Computed values

| formula | symmetry | case | functional | result | experimental value |
|---|---|---|---|---|---|
| orthorhombic InGaAsSb | No. 25 | - | PBE | lattice constant a 4.360 Å; lattice constant b 4.393 Å; lattice constant c 6.232 Å; density 5.303 g/cm³; mean distance to the nearest neighbour 2.627 Å | - |
| rock-salt ZrS | Fm-3m | - | PBEsol | lattice constant a 5.168 Å; density 5.932 g/cm³; mean distance to the nearest neighbour 2.584 Å | a = 5.25 Å (cF8) |
| cubic Ti4Co7Ge6 | No. 229 | - | PBEsol | lattice constant a 7.560 Å; density 7.993 g/cm³; mean distance to the nearest neighbour 2.435 Å; shortest distance from Ti to its first shell of neighbours 2.673 Å; longest distance from Ti to its first shell of neighbours 2.714 Å | - |
| orthorhombic KBiZr2O6 | No. 25 | P = 10 GPa | PBE | lattice constant a 4.045 Å; lattice constant b 8.242 Å; lattice constant c 4.143 Å; density 6.330 g/cm³; mean distance to the nearest neighbour 2.128 Å; shortest distance from O to its first shell of neighbours 1.976 Å | - |